the aqueous cleavage of the Si-O bond of Si(OH)3-OPO(OH)2 (a cluster model of phosphosilicate glass) by HF with HCl (microsolvated by 3 additional H2O, c(preassociated etchant) = 1 mol/L, associative path) was studied in ωB97M-V/C-PCM//B3LYP-D4 (remark: this method missed its lab check), where its ΔG(separated reactants → reactant complex) at 25 °C equals -11.5 kJ mol⁻¹, its ΔG‡(TS1) vs. separated reactants (Si–F formation + H transfer, 25 °C) equals 38.6 kJ mol⁻¹, its free energy ΔG of the reaction intermediate referenced to infinitely separated reactants (adduct, 25 °C) equals -29.6 kJ mol⁻¹, its Gibbs free energy of TS2 (Si–O bond cleavage) relative to the separated reactants at 25 °C equals -12.0 kJ mol⁻¹ and its product-complex free energy at 25 °C, referenced to the free reactants equals -23.5 kJ mol⁻¹.
Within HSE06 ΔSCF on r2SCAN+rVV10 geometries, a C atom (bonded to 3 F and C; one of 2 alike) of intact adsorbed hexafluoroacetylacetone (enol) on clean hexagonal La2O3(0001) (at a coverage of 0.83/nm²) (remark: not checked against measurements; a little less sure, as it converged slowly) is found to have a C 1s chemical shift relative to C bonded to 3 F and C in gas-phase Hhfac, mean of 2 such atoms of -2.19 eV.
Within PBEsol on r2SCAN geometries, Ir migration by the vacancy mechanism in TaN (P-62m) (on Ta's site, paired with a vacancy of Ta) (remark: the same calculation in r2SCAN missed its lab check; may not be converged with the cell's size) is found to have an activation energy for diffusion with a frozen-in vacancy concentration of 3.58 eV.
An interstitial copper atom neighboring a gallium atom occupying a silicon lattice site in alpha-quartz SiO2 (P3221) (lowest-energy configuration for each charge state) was studied in DD-r2SCAN (remark: not checked against measurements), where its V_rel (q = +1, EF = VBM) equals 15.6 Å3 and its relaxation volume for q = +1, EF at the CBM equals 36.3 Å3.
A surface O atom (bonded to 2 Cu, and to C of the adsorbate; 0.1 Å above the adsorbate-free surface's top heavy atom) beside intact adsorbed Mo(CO)6 on bare Cu2O(111) (coverage 0.81 per nm²) was studied in PBEsol ΔSCF on r2SCAN+rVV10 geometries (remark: its lab check passed, but had no case like this; another termination may be more stable; the surface is metastable, as it has a lower form; partly dissociated, with a bond stretched by over 18%; includes a rearrangement of the slab; a bond of the surface opens; less sure, as electrons probably drifted into a level that the hole pulls down), where its O 1s binding energy (referenced to the vacuum level of the adsorbate-free surface, calibrated to one measured line) equals 537.07 eV and its XPS chemical shift of O 1s from the substrate component equals 1.06 eV.
A surface Ta atom (bonded to 10 Ta, and to Al of the adsorbate; level with the adsorbate-free surface's top heavy atom) beside the adsorbed product of the step AlCl3 → AlCl2* + Cl* on clean Ta(110) (at a coverage of 0.81/nm²) was studied in RPBE ΔSCF on r2SCAN+rVV10 geometries (remark: its lab check passed, but had no case like this; the product may have lower forms), where its EB(Ta 4f7/2) (EF = 0, calibrated to one experimental line) equals 21.72 eV and its XPS chemical shift of Ta 4f7/2 from the substrate component equals 0.15 eV.
Within hybrid DFT (HSE06), magnesium at a substitutional site neighboring arsenic at a substitutional site in cubic diamond (C) (charge 0, spin 1/2, about C3v symmetry, nucleus: Mg with 9 C at 1.82 to 2.19 Å and 1 As at 2.19 Å, part of the defect, 2.19 Å from the atom with the most spin) is found to have a CQ(²⁵Mg) of 19.8 MHz, an asymmetry of the EFG tensor of 0.00, an atomic spin population (Voronoi partitioning) of 0.045 electrons, a s contribution to the site's PAW-sphere spin magnetisation of 0.015 electrons, a net p-electron spin within the atom's projector augmented-wave sphere of -0.001 electrons and a d-projected spin magnetization within the atom's PAW sphere of 0.022 electrons.
The reaction Zr(NMe2)* + F* + Ga(NMe2)3(g) → Zr(NMe2)2* + GaF(NMe2)2(g) at a top Zr atom (originally bonded to 6 F; already out on the surface, 6.4 Å from its lattice site) on fluorinated monoclinic ZrO2(-111), with 18.0 F per nm² (in a rebuilt form of the surface, 1.33 nm² cell) was studied in r2SCAN+rVV10 (remark: not checked against measurements; includes a rearrangement of the surface; the surface has many rebuilt forms, and lower ones may exist; the surface is metastable, as it has a lower form), where its reaction energy for uptake of the ligand equals 0.21 eV.
Within hybrid DFT (HSE06), Ga on Al's site near the interface of Al2O3 on Al0.25Ga0.75N(0001) (3.1 Å into the amorphous Al2O3 from interface 2, the N face, (000-1), of Al0.25Ga0.75N against Al2O3, at a site bonded to 4 O) (remark: one site in one model) is found to have a total spin magnetization in charge state 0 of 0.00 μB, a distance from the Ga atom to its nearest bonded neighbor, O, in the 0 charge state of 1.765 Å and a partial charge of the gallium atom from intrinsic atomic orbitals, charge state 0 of 1.17 e.
Al on Hf's site next to Si on Hf's site in HfO2 (Pca21) (charge 0, spin 1/2, about C1 symmetry, nucleus: Al with 5 O at 1.86 to 1.95 Å, part of the defect, 1.95 Å from the atom with the most spin) was studied in hybrid DFT (HSE06) (remark: a lower, rearranged state exists; the electron may be partly the host's own; the isotropic part lacks core polarization), where its isotropic component of the aluminum-27 hyperfine interaction equals -26.4 MHz and its b(²⁷Al) = (A∥ − A_iso)/2 equals 0.85 MHz.
Within rev-vdW-DF2, solid Mn(tmeda)(C4H14NSi2)2 (C4H14NSi2 has SMILES C[SiH](C)[N-][SiH](C)C) (molecular crystal in the P21/c structure, primitive cell of 4 formula units) (remark: this method missed its lab check on differences between like compounds; this functional's sublimation energies depend on the pseudopotentials) is found to have a sublimation energy excluding zero-point and thermal contributions of 146.9 kJ mol⁻¹, an approximate solid-to-gas enthalpy change at 298 K (static energy change − 2RT) of 142.0 kJ mol⁻¹, an energy cost of breaking up the lattice into free molecules without geometry relaxation of 151.0 kJ mol⁻¹ and an energy change on relaxing an isolated molecule from its crystal geometry of -4.1 kJ mol⁻¹.
diffusion of the Ge interstitial or interstitialcy along the Σ5 (001) twist grain boundary in diamond-cubic Si (defect charge state 0) was studied in DD-PBE0 (remark: not checked against measurements), where its segregation energy relative to the same defect in bulk Si (negative = favorable) equals -1.60 eV.
Within PBEsol + non-self-consistent spin-orbit coupling on rescaled r2SCAN geometries, a freestanding 1.26-nm-thick (001)-oriented thin film of IrSi (Pnma) (16 atomic layers, Si termination top and bottom, bulk-truncated d12(Si–Ir) = 0.89 Å) is found to have a DOS at EF of 0.478 states/(eV atom).
Within DFT (r2SCAN), the oxygen self-interstitial neighboring a hafnium atom occupying a zirconium lattice site in monoclinic ZrO2 (P21/c) (charge +2, atom: Zr with 8 O at 2.05 to 2.29 Å, 2.3 Å from the defect) is found to have a ground-state q_Bader(Zr) of 2.63 e and a Bader charge difference Δq of Zr (defective minus pristine crystal) of -0.03 e.
B trapped at a vacancy of N in Ta2N (P-31m) (the lowest of the inequivalent N sites, B next to 6 Ta) was studied in PBEsol on rescaled r2SCAN geometries (remark: not checked against measurements; the lowest interstitial has a host atom off its site, which may take a high barrier to reach; in the undisturbed crystal it would dissolve less, bind to vacancies more strongly and perhaps move faster), where its Eb of interstitial B to the vacancy (no ZPE, Eb > 0 for attraction) equals 2.09 eV and its B–vacancy binding energy (relative to interstitial B, positive for attraction, with r2SCAN ZPE correction) equals 2.09 eV.
Within PBE0-D3(BJ)/SMD//B3LYP-D4, the process H3PO4 + Se(GeH3)(GeH2OH) → P(O)(OH)2(OGeH2OH) + SeH(GeH3) in the aqueous phase (pure water as a continuum only, non-dissociated solutes at 1 mol/L) (remark: checked against only a few measurements) is found to have a free energy of reaction ΔGr (T = 25 °C) of 17.9 kJ mol⁻¹.